DFT results

At the r2SCAN+rVV10 level, P4/mmm MnIr(101) on P63/mmc AuSn(10-10) shows an interfacial work of separation of 2.51 J m-2, a minimum interfacial distance of 2.61 Å and a contact potential difference Φ(MnIr) − Φ(AuSn) of 0.584 eV.
At the r2SCAN+rVV10 with HSE06 band edges level, Ca(OH)2 on PtSeS shows a CBO (Ca(OH)2 relative to PtSeS) of 3.50 eV.
According to r2SCAN+rVV10 with HSE06 band edges, cubic Au(100) deposited on tetragonal BaHfN2(001), lattice match 2 (remark: this method failed a lab check: a barrier's change between two metals on one substrate) has an n-type barrier height of 1.78 eV and a p-type barrier height of 0.366 eV.
At the r2SCAN+rVV10 with HSE06 band edges level, cubic NbRuSb(110) on a tetragonal ZrSiO4(100) substrate shows a VBO (NbRuSb relative to ZrSiO4) of 4.35 eV and a CBO (NbRuSb relative to ZrSiO4) of -1.15 eV.
According to r2SCAN+rVV10 with HSE06 band edges, SiO2(100) [P41212] on a cubic ZrO2(110) substrate has a VBO (SiO2 relative to ZrO2) of -0.443 eV and a CBO (SiO2 relative to ZrO2) of 2.12 eV.
At the r2SCAN+rVV10 level, ZrNI on MoSe2 shows a binding energy between the layers of 15.9 meV/Å^2, an interlayer distance of 3.67 Å and a dipole-induced potential step at the interface of -0.0760 eV.
At the r2SCAN+rVV10 level, the interface between Fe(110) and anti-CdI2-type Ta2C(01−12) shows an interfacial work of separation of 3.25 J m-2, a W_adh (upper limit 2 × metal surface energy) of 3.25 J m-2, a contact angle of 81.6 deg and an interfacial distance of 1.73 Å.
According to r2SCAN+rVV10, an orthorhombic BiTaO4(110)/orthorhombic MgSiN2(100) junction has an interfacial work of separation of 2.32 J m-2, a minimum interfacial distance of 1.66 Å and an interfacial dipole shift of -0.341 eV.